When L12 PtNi3 in #221 (spins alternating (111) planes) is calculated with HSEsol (remark: doubtful: it includes the strain energy of another functional's geometry), the energy relative to the ferromagnetic start is 100.3 meV per Ni atom. We ran r²SCAN+rVV10 on Sn2NiF6 in #147 (no spin) and found that its energy relative to the ferromagnetic start is 2087 meV per Ni atom. When Ni5Si in Cmmm (no spin) is calculated with LDA (VWN) (remark: doubtful: it includes the strain energy of another functional's geometry), the energy relative to the ferromagnetic start is -3.46 meV per Ni atom. When Pt4NiGa in #65 (no spin) is calculated with BLYP (remark: doubtful: it includes the strain energy of another functional's geometry), the energy relative to the ferromagnetic start is 20.03 meV per Ni atom.